Relaxed structures from a DFT study of these cases:
- N on Si's site with added H near the interface of SiO2 on Si0.75Ge0.25(001) strained to Si
- N on Si's site near the interface of SiO2 on Si0.75Ge0.25(001) strained to Si

They can include metastable forms and reference structures, such as a clean host or a free molecule. Learned potentials proposed many of the starting structures, and made any amorphous part.

A periodic cell (Ge20H6NO69Si112, charge -3), relaxed in r2SCAN:
208
Lattice="10.8886 0 0 0 10.8886 0 0.5327 0.1803 30.2467" pbc="T T T"
O 2.872 8.221 0.106
O 8.375 2.735 0.227
Si 1.721 7.145 0.633
Si 1.371 1.313 0.72
Si 4.47 4.135 0.682
Si 3.988 9.329 0.65
Si 7.312 1.598 0.797
Si 7.543 7.413 0.809
Si 9.225 9.128 0.785
Si 9.483 3.778 0.89
Si 2.866 5.432 1.851
Si 5.637 8.229 1.949
Si 2.89 0.05 1.978
Si 8.395 5.538 1.995
Si 0.159 8.234 2.004
Si 5.753 2.801 2.085
Si 8.352 10.866 2.106
Si 0.089 2.58 2.186
Si 4.271 1.431 3.326
Si 1.567 4.055 3.3
Si 4.253 6.808 3.262
Si 7.076 4.175 3.424
Si 9.764 6.83 3.398
Si 1.55 9.569 3.367
Si 6.922 9.562 3.42
Si 9.646 1.293 3.552
Si 2.938 2.776 4.697
Ge 0.197 5.398 4.749
Ge 5.579 5.463 4.745
Si 2.937 8.184 4.657
Si 8.369 8.208 4.7
Ge 5.557 0.029 4.782
Si 8.361 2.784 4.791
Ge 0.176 10.828 4.847
Ge 1.581 1.416 6.148
Ge 1.601 6.832 6.13
Ge 7.009 6.872 6.139
Si 4.211 9.507 6.148
Ge 6.98 1.428 6.18
Si 4.242 4.084 6.161
Si 9.715 4.069 6.191
Si 9.681 9.471 6.203
Si 0.174 2.733 7.546
Si 2.925 5.438 7.541
Si 8.364 5.455 7.502
Si 0.185 8.143 7.542
Si 5.596 8.207 7.523
Si 2.891 10.87 7.518
Si 8.352 10.889 7.516
Si 5.584 2.764 7.556
Si 4.205 1.384 8.867
Si 9.694 1.367 8.89
Si 1.552 4.073 8.887
Si 7.012 4.113 8.865
Si 4.255 6.84 8.897
Si 9.697 6.803 8.894
Si 1.572 9.497 8.9
Si 6.986 9.55 8.872
Si 8.367 2.777 10.227
Si 8.358 8.202 10.22
Ge 5.558 10.893 10.235
Si 2.879 2.725 10.269
Ge 11.052 5.406 10.287
Ge 5.627 5.45 10.274
Si 2.952 8.193 10.315
Ge 11.03 10.825 10.274
Ge 6.914 1.478 11.586
Si 4.229 4.084 11.64
Ge 1.566 1.3 11.689
Si 9.71 4.024 11.71
Ge 1.525 6.843 11.702
Ge 7.042 6.863 11.682
Si 4.318 9.537 11.742
Si 9.66 9.466 11.694
Si 8.27 10.954 12.867
Si 2.969 5.469 13.03
Si 8.397 5.458 13.037
Si 11.06 2.638 13.082
Si 5.545 2.79 13.067
Si 11.044 8.189 13.132
Si 5.759 8.256 13.147
Si 2.861 10.765 13.112
Si 9.445 1.409 14.327
Si 1.65 3.995 14.303
Si 6.875 4.292 14.347
Si 4.223 1.335 14.391
Si 4.243 6.964 14.395
Si 9.773 6.687 14.503
Si 1.282 9.692 14.504
Si 7.156 9.735 14.502
Si 8.126 2.862 15.603
N 8.566 9.404 15.574
Ge 11.155 5.215 15.749
Si 2.688 8.189 15.676
Si 2.936 2.701 15.781
Ge 5.64 5.689 15.824
Ge 5.543 10.899 15.862
Si 9.435 10.822 16.14
Si 8.818 7.881 16.32
O 1.987 1.821 16.828
Si 9.99 3.461 16.863
Si 4.105 4.38 17.01
O 10.849 10.95 16.982
Si 7.099 1.35 17.063
Si 1.805 6.454 17.055
Si 3.971 9.531 17.084
Si 0.467 1.582 17.348
O 8.413 0.426 17.37
Ge 6.922 7.042 17.529
O 2.974 5.428 17.57
O 9.89 8.16 17.568
H 3.116 10.465 17.874
H 9.65 3.861 18.246
O 4.906 3.901 18.352
O 6.628 1.928 18.523
O 1.119 6.913 18.479
Si 5.37 8.513 18.618
Si 10.521 7.391 18.855
O 0.47 1.613 18.972
Si 6.172 3.334 19.156
O 9.546 6.138 19.226
O 7.45 4.327 19.25
Si 7.938 5.875 19.405
O 5.946 9.803 19.508
O 4.746 7.502 19.786
O 10.704 8.335 20.155
Si 10.834 1.32 20.442
O 9.216 1.179 20.677
O 5.644 3.104 20.656
O 0.568 10.783 20.927
O 4.547 0.735 21.041
O 7.725 6.254 20.996
Si 5.581 10.383 20.976
O 0.442 2.567 21.322
O 3.087 2.84 21.383
Si 4.552 7.633 21.385
Si 10.753 9.39 21.359
Si 4.583 2.279 21.532
O 6.934 10.948 21.645
O 3.033 7.194 21.747
Si 8.513 0.256 21.82
O 1.532 4.924 21.783
O 4.887 9.168 21.812
O 9.214 9.686 21.789
Si 1.673 3.306 22.027
O 5.521 6.669 22.245
Si 7.006 6.068 22.43
Si 2.347 6.03 22.633
O 0.669 8.873 22.654
O 6.943 4.504 22.876
O 5.147 2.468 23.047
O 8.772 0.93 23.262
O 3.51 5.194 23.386
O 1.534 2.874 23.571
O 7.736 6.91 23.614
Si 6.18 3.44 23.84
O 1.414 6.681 23.781
Si 0.658 8.084 24.058
H 2.028 3.331 24.26
O 10.038 7.783 24.497
Si 8.149 1.195 24.723
O 7.216 2.513 24.653
O 5.358 4.298 24.938
Si 3.972 5.111 24.926
Si 8.613 7.209 24.945
O 1.395 8.907 25.224
O 7.273 10.78 25.166
O 4.163 6.594 25.51
O 2.781 4.268 25.633
O 9.388 1.497 25.713
O 8.808 5.813 25.748
O 7.956 8.335 25.917
O 5.457 8.883 25.997
H 2.918 10.694 26.1
Si 6.927 9.564 26.194
O 0.787 2.757 26.471
Si 2.139 9.53 26.533
Si 4.543 7.694 26.641
Si 10.174 2.274 26.896
Si 2.074 3.614 26.94
O 3.163 8.393 27.127
O 9.34 3.628 27.237
Si 9 5.219 27.25
O 3.166 2.646 27.62
O 1.042 9.995 27.623
O 5.313 4.201 27.662
O 6.991 10.215 27.674
O 5.355 6.879 27.789
O 1.688 4.839 27.896
O 10.223 6.042 27.943
O 5.435 1.479 27.96
O 7.604 5.452 28.016
O 10.334 1.203 28.094
Si 4.634 2.849 28.281
Si 6.028 5.501 28.355
Si 6.205 0.269 28.752
Si 11.092 10.805 28.765
Si 0.61 5.58 28.857
O 10.037 9.79 29.444
O 1.398 6.801 29.546
O 5.142 10.225 29.531
H 7.776 7.338 29.622
O 7.263 0.985 29.72
O 1.177 0.427 29.931
O 4.526 3.133 29.861
O 10.944 4.488 29.885
O 5.811 5.4 29.951
H 2.436 2.542 30.09

A periodic cell (Ge20H6NO69Si112, charge -1), relaxed in r2SCAN:
208
Lattice="10.8886 0 0 0 10.8886 0 0.5327 0.1803 30.2467" pbc="T T T"
O 2.834 8.198 0.139
O 8.336 2.723 0.242
Si 4.426 4.125 0.647
Si 1.671 7.111 0.597
Si 3.951 9.322 0.624
Si 1.306 1.272 0.688
Si 9.176 9.114 0.744
Si 7.261 1.578 0.76
Si 9.458 3.778 0.843
Si 7.485 7.384 0.757
Si 2.826 5.417 1.841
Si 5.605 8.206 1.932
Si 2.843 0.04 1.968
Si 8.348 5.53 1.972
Si 0.123 8.213 1.973
Si 5.707 2.781 2.061
Si 8.309 10.859 2.083
Si 0.06 2.585 2.166
Si 4.239 1.405 3.32
Si 1.521 4.058 3.303
Si 4.226 6.776 3.251
Si 7.027 4.157 3.403
Si 9.731 6.809 3.378
Si 1.495 9.557 3.351
Si 6.881 9.555 3.399
Si 9.626 1.275 3.519
Si 2.903 2.761 4.703
Ge 5.557 5.453 4.743
Si 2.899 8.171 4.653
Si 8.332 8.197 4.707
Si 8.335 2.758 4.782
Ge 0.173 5.405 4.752
Ge 0.142 10.823 4.84
Ge 5.538 10.913 4.782
Ge 1.544 1.396 6.137
Ge 1.572 6.824 6.129
Ge 6.971 6.856 6.13
Si 4.187 9.5 6.133
Ge 6.958 1.408 6.178
Si 4.219 4.075 6.156
Si 9.693 4.06 6.172
Si 9.649 9.474 6.205
Si 0.156 2.721 7.547
Si 2.904 5.44 7.549
Si 8.342 5.455 7.494
Si 0.173 8.153 7.544
Si 5.572 8.194 7.526
Si 2.872 10.875 7.513
Si 5.581 2.76 7.554
Si 8.314 10.877 7.551
Si 4.2 1.376 8.859
Si 9.68 1.354 8.903
Si 1.535 4.062 8.89
Si 6.995 4.119 8.868
Si 4.249 6.823 8.918
Si 9.683 6.802 8.876
Si 1.563 9.502 8.905
Si 6.933 9.53 8.906
Si 8.353 2.783 10.23
Si 8.319 8.156 10.229
Si 2.9 2.729 10.266
Ge 5.631 5.449 10.301
Ge 11.039 5.418 10.259
Si 2.949 8.198 10.328
Ge 11.038 10.826 10.278
Ge 5.51 10.893 10.269
Ge 6.878 1.496 11.573
Si 9.633 9.459 11.644
Ge 1.575 1.319 11.667
Si 4.243 4.076 11.664
Si 9.697 4.07 11.682
Ge 1.542 6.805 11.672
Ge 7.028 6.83 11.747
Si 4.287 9.525 11.807
Si 8.28 0.103 12.798
Si 11.112 2.734 12.993
Si 2.998 5.485 13.043
Si 10.939 8.049 13.041
Si 5.547 2.774 13.113
Si 8.359 5.381 13.119
Si 5.815 8.305 13.199
Si 2.836 10.824 13.168
Si 9.567 1.436 14.162
Si 1.685 4.012 14.317
Si 4.318 6.94 14.409
Si 1.301 9.433 14.406
Si 4.277 1.309 14.475
Si 6.951 4.109 14.498
Si 7.279 9.818 14.524
Si 9.723 6.648 14.558
N 8.805 9.472 15.405
Si 10.278 10.493 15.384
Si 8.226 2.567 15.723
Si 2.741 8.115 15.74
Si 2.979 2.724 15.814
Ge 11.159 5.201 15.764
Ge 5.731 5.673 15.875
Ge 5.66 10.904 15.945
Si 8.868 8.015 16.339
O 10.9 0.143 16.795
O 2.006 1.879 16.849
Si 10.009 3.455 16.891
Si 4.147 4.397 17.052
Si 1.798 6.418 17.1
Si 3.982 9.565 17.056
Si 0.47 1.602 17.342
Si 7.316 1.038 17.367
Ge 6.949 7.176 17.535
O 10.009 8.175 17.519
O 2.986 5.416 17.583
H 3.09 10.53 17.758
O 8.286 10.842 17.892
H 9.649 3.894 18.255
O 4.898 3.915 18.404
O 6.655 1.99 18.529
O 1.145 6.902 18.516
Si 5.332 8.572 18.645
O 0.438 1.469 18.942
Si 10.555 7.439 18.865
Si 6.202 3.37 19.175
O 7.442 4.418 19.206
O 9.552 6.206 19.221
Si 7.946 5.951 19.402
O 5.831 9.885 19.511
O 4.745 7.535 19.799
O 10.743 8.401 20.141
Si 10.815 1.333 20.442
O 9.206 1.241 20.716
O 5.698 3.144 20.684
O 7.713 6.31 20.988
Si 5.532 10.445 20.997
O 0.553 10.835 21.021
O 4.508 0.803 21.076
O 0.463 2.649 21.189
O 3.109 2.957 21.336
Si 4.54 7.679 21.403
Si 10.729 9.427 21.375
Si 4.583 2.355 21.533
O 6.903 10.992 21.639
Si 8.485 0.278 21.806
O 1.505 4.988 21.77
O 3.023 7.24 21.76
O 4.861 9.215 21.83
O 9.175 9.701 21.756
Si 1.667 3.366 21.956
O 5.514 6.715 22.257
Si 7.001 6.114 22.425
Si 2.334 6.069 22.632
O 0.608 8.868 22.674
O 6.948 4.553 22.884
O 5.115 2.542 23.061
O 8.743 0.911 23.274
O 3.497 5.215 23.372
O 1.5 2.877 23.485
O 7.746 6.957 23.6
Si 6.175 3.49 23.84
O 1.421 6.704 23.807
Si 0.643 8.095 24.079
H 2.033 3.283 24.175
O 7.199 2.54 24.648
O 10.046 7.774 24.578
Si 8.097 1.197 24.712
O 5.364 4.355 24.948
Si 3.948 5.115 24.909
Si 8.593 7.224 24.948
O 1.39 8.943 25.227
O 7.195 10.798 25.162
O 4.081 6.587 25.539
O 2.776 4.222 25.598
O 9.321 1.466 25.74
O 8.74 5.814 25.749
O 7.921 8.348 25.917
O 5.41 8.872 25.986
Si 6.876 9.563 26.165
H 2.89 10.729 26.157
O 0.74 2.734 26.435
Si 2.117 9.546 26.542
Si 4.493 7.695 26.639
Si 10.13 2.264 26.88
Si 2.027 3.597 26.884
O 9.312 3.625 27.243
Si 8.942 5.208 27.234
O 3.133 8.412 27.159
O 3.092 2.639 27.63
O 1.007 9.983 27.646
O 5.245 4.195 27.667
O 6.936 10.201 27.662
O 1.627 4.838 27.828
O 5.313 6.882 27.796
O 5.373 1.476 27.96
O 7.554 5.421 28.029
O 10.15 6.042 27.957
O 10.31 1.216 28.112
Si 4.563 2.842 28.265
Si 5.976 5.496 28.333
Si 6.154 0.261 28.716
Si 11.027 10.787 28.75
Si 0.566 5.564 28.802
O 9.95 9.766 29.413
O 1.358 6.775 29.521
O 5.098 10.223 29.526
H 7.742 7.327 29.568
O 7.217 0.966 29.7
O 4.46 3.119 29.859
O 10.935 4.469 29.861
O 5.762 5.397 29.944
O 1.057 0.352 29.998
H 2.379 2.454 30.015

A periodic cell (Ge20H6NO69Si112, net moment 1 μB), relaxed in r2SCAN:
208
Lattice="10.8886 0 0 0 10.8886 0 0.5327 0.1803 30.2467" pbc="T T T"
O 2.852 8.206 0.146
O 8.352 2.729 0.246
Si 4.439 4.13 0.647
Si 1.69 7.119 0.602
Si 3.973 9.329 0.625
Si 1.323 1.275 0.688
Si 7.279 1.581 0.758
Si 9.475 3.783 0.848
Si 7.501 7.391 0.765
Si 9.193 9.117 0.755
Si 2.843 5.425 1.847
Si 5.622 8.215 1.94
Si 2.868 0.052 1.967
Si 8.366 5.538 1.977
Si 0.142 8.222 1.981
Si 5.724 2.788 2.059
Si 8.326 10.868 2.089
Si 0.076 2.589 2.171
Si 4.256 1.419 3.322
Si 1.534 4.068 3.307
Si 4.24 6.788 3.258
Si 7.04 4.169 3.403
Si 9.746 6.82 3.383
Si 1.517 9.573 3.351
Si 6.896 9.566 3.406
Si 9.639 1.286 3.528
Si 2.919 2.776 4.707
Ge 5.573 5.466 4.746
Si 2.916 8.188 4.658
Si 8.348 8.21 4.712
Ge 5.552 0.04 4.786
Si 8.35 2.778 4.786
Ge 0.188 5.418 4.758
Ge 0.165 10.838 4.842
Ge 1.557 1.419 6.145
Ge 1.585 6.843 6.132
Ge 6.984 6.871 6.137
Si 4.2 9.522 6.141
Ge 6.969 1.431 6.178
Si 4.233 4.094 6.159
Si 9.704 4.082 6.181
Si 9.672 9.487 6.204
Si 2.919 5.464 7.55
Si 8.354 5.476 7.508
Si 5.59 8.22 7.531
Si 2.879 10.895 7.522
Si 8.347 10.91 7.532
Si 0.173 2.752 7.557
Si 5.588 2.778 7.56
Si 0.184 8.162 7.555
Si 4.199 1.403 8.868
Si 9.698 1.379 8.907
Si 1.545 4.103 8.903
Si 7.006 4.133 8.875
Si 9.697 6.816 8.902
Si 4.257 6.85 8.918
Si 1.564 9.521 8.914
Si 6.974 9.568 8.881
Si 8.372 2.801 10.238
Si 8.352 8.216 10.229
Ge 5.555 10.926 10.235
Si 2.891 2.759 10.277
Ge 11.052 5.44 10.308
Ge 5.639 5.474 10.293
Si 2.948 8.218 10.332
Ge 11.045 10.851 10.294
Ge 6.899 1.515 11.575
Ge 1.566 1.348 11.689
Si 4.235 4.118 11.655
Si 9.714 4.054 11.719
Ge 1.53 6.872 11.727
Ge 7.049 6.879 11.7
Si 9.643 9.508 11.689
Si 4.332 9.555 11.742
Si 8.237 0.098 12.854
Si 11.074 2.679 13.09
Si 5.572 2.833 13.08
Si 2.972 5.498 13.057
Si 8.402 5.474 13.067
Si 10.964 8.172 13.143
Si 2.937 10.876 13.099
Si 5.767 8.275 13.162
Si 9.432 1.442 14.283
Si 1.674 4.008 14.33
Si 4.296 1.381 14.437
Si 6.901 4.303 14.392
Si 4.287 6.955 14.418
Si 1.529 9.496 14.37
Si 7.164 9.744 14.501
Si 9.769 6.667 14.569
N 8.601 9.396 15.522
Si 8.172 2.873 15.638
Si 2.977 2.725 15.806
Ge 0.298 5.208 15.792
Si 2.791 8.151 15.79
Ge 5.675 5.703 15.877
Ge 5.597 10.914 15.894
Si 9.446 10.823 16.07
Si 8.82 7.901 16.36
O 10.959 10.904 16.704
O 2.042 1.797 16.815
Si 10.055 3.425 16.896
Si 7.177 1.342 17.099
Si 4.139 4.382 17.06
Si 1.825 6.429 17.126
Si 4.023 9.585 17.138
Si 0.516 1.502 17.29
O 8.513 0.42 17.355
O 3.002 5.415 17.632
Ge 6.937 7.069 17.575
O 9.918 8.192 17.571
H 3.126 10.519 17.872
H 9.73 3.8 18.289
O 4.963 3.849 18.352
O 6.715 1.912 18.549
O 1.132 6.94 18.509
Si 5.396 8.543 18.677
O 0.419 1.35 18.885
Si 10.532 7.431 18.884
Si 6.236 3.317 19.181
O 7.499 4.33 19.214
O 9.564 6.163 19.216
Si 7.968 5.874 19.429
O 5.986 9.827 19.538
O 4.749 7.529 19.806
O 10.706 8.387 20.161
Si 10.853 1.286 20.416
O 9.241 1.184 20.69
O 5.713 3.099 20.674
O 4.562 0.755 21.037
O 7.736 6.237 21.005
Si 5.603 10.41 21.012
O 0.594 10.801 21.019
O 0.512 2.628 21.096
O 3.136 2.898 21.33
Si 4.56 7.655 21.417
Si 10.76 9.404 21.41
Si 4.608 2.3 21.534
O 1.55 4.962 21.726
O 6.951 10.986 21.671
Si 8.532 0.277 21.847
O 3.041 7.228 21.769
O 4.912 9.187 21.832
O 9.217 9.699 21.82
Si 1.689 3.34 21.921
O 5.533 6.674 22.245
Si 7.012 6.064 22.445
Si 2.352 6.04 22.623
O 0.661 8.839 22.683
O 6.946 4.504 22.893
O 5.142 2.481 23.056
O 8.79 0.958 23.284
O 1.47 2.857 23.442
O 3.515 5.186 23.361
O 7.747 6.916 23.612
O 1.42 6.653 23.792
Si 6.176 3.445 23.858
Si 0.66 8.05 24.086
H 1.966 3.267 24.159
O 10.049 7.744 24.545
Si 8.126 1.187 24.732
O 7.201 2.511 24.678
O 5.349 4.307 24.949
Si 3.948 5.093 24.907
Si 8.606 7.194 24.955
O 7.243 10.763 25.139
O 1.396 8.882 25.249
O 4.102 6.567 25.527
O 2.759 4.217 25.584
O 9.339 1.455 25.765
O 8.763 5.789 25.757
O 7.944 8.323 25.923
O 5.435 8.855 25.968
H 2.89 10.7 26.127
Si 6.901 9.544 26.159
O 0.754 2.727 26.443
Si 2.132 9.519 26.546
Si 4.518 7.68 26.628
Si 10.15 2.255 26.904
Si 2.041 3.593 26.889
Si 8.966 5.198 27.249
O 3.163 8.397 27.157
O 9.331 3.614 27.267
O 3.118 2.639 27.62
O 6.952 10.201 27.648
O 5.274 4.192 27.669
O 1.033 9.968 27.655
O 1.651 4.831 27.84
O 5.341 6.875 27.785
O 5.395 1.476 27.965
O 7.58 5.42 28.044
O 10.176 6.038 27.959
O 10.341 1.207 28.13
Si 4.585 2.843 28.266
Si 6 5.494 28.336
Si 6.178 0.258 28.713
Si 0.591 5.565 28.809
Si 11.055 10.774 28.761
O 9.973 9.758 29.423
O 1.38 6.779 29.526
O 5.126 10.218 29.527
H 7.756 7.336 29.576
O 7.244 0.96 29.698
O 4.469 3.125 29.859
O 10.956 4.476 29.872
O 5.774 5.404 29.946
O 1.085 0.337 30.011
H 2.381 2.459 30.009

A periodic cell (Ge20H6NO69Si112, charge +1), relaxed in r2SCAN:
208
Lattice="10.8886 0 0 0 10.8886 0 0.5327 0.1803 30.2467" pbc="T T T"
O 8.345 2.736 0.247
O 2.845 8.211 0.153
Si 4.427 4.134 0.64
Si 1.682 7.122 0.597
Si 3.966 9.333 0.624
Si 1.315 1.273 0.684
Si 7.271 1.586 0.749
Si 9.47 3.788 0.844
Si 7.491 7.394 0.762
Si 9.184 9.121 0.751
Si 2.834 5.431 1.845
Si 5.615 8.219 1.94
Si 2.86 0.057 1.968
Si 8.358 5.543 1.974
Si 0.134 8.228 1.978
Si 5.715 2.794 2.054
Si 8.318 10.873 2.084
Si 0.07 2.593 2.168
Si 4.248 1.426 3.32
Si 1.525 4.074 3.303
Si 4.23 6.794 3.254
Si 1.506 9.581 3.35
Si 7.03 4.175 3.398
Si 9.737 6.827 3.38
Si 6.888 9.573 3.402
Si 9.629 1.293 3.523
Si 2.911 2.784 4.704
Ge 5.564 5.474 4.743
Si 2.908 8.195 4.656
Si 8.341 8.22 4.71
Ge 5.545 0.048 4.783
Si 8.341 2.786 4.783
Ge 0.179 5.424 4.754
Ge 0.152 10.848 4.842
Ge 1.546 1.432 6.143
Ge 1.575 6.849 6.127
Ge 6.975 6.879 6.132
Si 4.192 9.531 6.136
Ge 6.96 1.44 6.174
Si 4.224 4.102 6.156
Si 9.695 4.091 6.179
Si 9.661 9.497 6.205
Si 2.909 5.473 7.549
Si 8.344 5.484 7.505
Si 5.582 8.23 7.53
Si 2.87 10.904 7.516
Si 8.335 10.92 7.536
Si 0.164 2.767 7.562
Si 5.581 2.789 7.557
Si 0.176 8.171 7.551
Si 4.186 1.416 8.859
Si 9.691 1.389 8.906
Si 1.54 4.121 8.913
Si 6.999 4.141 8.872
Si 9.686 6.829 8.896
Si 4.254 6.855 8.915
Si 1.557 9.53 8.906
Si 6.959 9.576 8.886
Si 8.367 2.812 10.236
Si 8.34 8.223 10.229
Ge 5.536 10.945 10.237
Si 2.888 2.77 10.279
Ge 5.633 5.481 10.296
Ge 11.032 5.462 10.318
Si 2.943 8.231 10.328
Ge 11.043 10.857 10.29
Ge 6.889 1.527 11.568
Ge 1.553 1.36 11.684
Si 4.236 4.122 11.658
Si 9.705 4.065 11.722
Ge 1.551 6.878 11.735
Ge 7.045 6.882 11.702
Si 9.634 9.523 11.68
Si 4.327 9.551 11.743
Si 8.219 0.102 12.847
Si 11.069 2.693 13.09
Si 5.577 2.841 13.086
Si 2.969 5.491 13.071
Si 8.393 5.477 13.081
Si 2.944 10.919 13.115
Si 10.915 8.165 13.164
Si 5.766 8.281 13.167
Si 9.418 1.454 14.256
Si 1.677 3.998 14.344
Si 1.67 9.335 14.277
Si 6.9 4.303 14.41
Si 4.301 6.941 14.41
Si 4.329 1.388 14.465
Si 7.167 9.738 14.501
Si 9.762 6.642 14.605
N 8.617 9.381 15.499
Si 8.185 2.874 15.658
Si 2.991 2.724 15.82
Ge 0.305 5.189 15.816
Ge 5.681 5.711 15.911
Si 2.825 8.119 15.858
Ge 5.627 10.911 15.913
Si 9.463 10.813 16.024
Si 8.823 7.904 16.381
O 11.018 10.884 16.559
O 2.068 1.782 16.825
Si 10.078 3.396 16.915
Si 7.225 1.325 17.119
Si 4.152 4.368 17.086
Si 1.825 6.391 17.169
Si 4.048 9.602 17.159
O 8.572 0.404 17.337
Si 0.537 1.455 17.261
Ge 6.946 7.079 17.602
O 9.933 8.202 17.576
O 3.006 5.384 17.674
H 3.12 10.523 17.868
O 5 3.803 18.342
H 9.766 3.754 18.316
O 1.137 6.943 18.53
O 6.774 1.891 18.569
Si 5.405 8.549 18.705
O 0.379 1.211 18.835
Si 10.537 7.444 18.903
Si 6.275 3.297 19.192
O 7.525 4.327 19.197
O 9.571 6.17 19.216
Si 7.981 5.868 19.448
O 6 9.835 19.547
O 4.746 7.535 19.816
O 10.709 8.407 20.169
Si 10.87 1.266 20.391
O 9.264 1.196 20.701
O 5.752 3.091 20.681
O 4.574 0.761 21.036
O 0.574 2.64 20.961
O 7.742 6.222 21.015
Si 5.618 10.418 21.027
O 0.616 10.808 21.041
O 3.171 2.924 21.302
Si 4.563 7.66 21.435
Si 10.773 9.414 21.432
Si 4.629 2.305 21.537
O 1.563 4.974 21.686
O 6.968 11 21.67
O 3.043 7.242 21.78
O 4.93 9.191 21.84
O 9.231 9.715 21.836
Si 8.548 0.294 21.861
Si 1.705 3.35 21.858
O 5.537 6.67 22.244
Si 7.014 6.059 22.462
Si 2.35 6.039 22.616
O 0.671 8.835 22.696
O 6.948 4.502 22.908
O 5.148 2.481 23.06
O 8.79 0.981 23.296
O 1.437 2.84 23.363
O 3.509 5.183 23.352
O 7.746 6.92 23.618
O 1.405 6.636 23.782
Si 6.173 3.445 23.875
H 1.908 3.236 24.103
Si 0.659 8.037 24.096
O 10.046 7.741 24.549
Si 8.117 1.188 24.746
O 7.192 2.512 24.7
Si 3.931 5.09 24.903
O 5.336 4.311 24.953
Si 8.604 7.195 24.965
O 7.236 10.758 25.132
O 1.4 8.859 25.26
O 4.079 6.565 25.528
O 2.74 4.208 25.566
O 9.326 1.444 25.786
O 8.755 5.787 25.763
O 7.942 8.324 25.93
O 5.431 8.846 25.956
H 2.878 10.699 26.123
Si 6.892 9.541 26.155
O 0.743 2.722 26.43
Si 4.512 7.677 26.623
Si 2.13 9.514 26.551
Si 10.145 2.254 26.911
Si 2.027 3.592 26.877
O 3.167 8.402 27.168
O 9.331 3.615 27.276
Si 8.959 5.197 27.255
O 3.105 2.643 27.617
O 6.936 10.203 27.644
O 5.264 4.192 27.67
O 1.03 9.965 27.661
O 1.635 4.832 27.826
O 5.339 6.873 27.778
O 5.38 1.478 27.967
O 10.164 6.043 27.969
O 10.348 1.214 28.144
O 7.574 5.415 28.054
Si 4.57 2.845 28.264
Si 5.992 5.493 28.333
Si 6.168 0.262 28.708
Si 0.585 5.567 28.803
Si 11.052 10.772 28.763
O 9.963 9.76 29.423
O 1.379 6.779 29.523
O 5.12 10.225 29.533
H 7.743 7.337 29.575
O 7.236 0.965 29.694
O 4.452 3.128 29.86
O 10.959 4.481 29.877
O 5.76 5.409 29.945
O 1.076 0.323 30.025
H 2.366 2.454 29.998
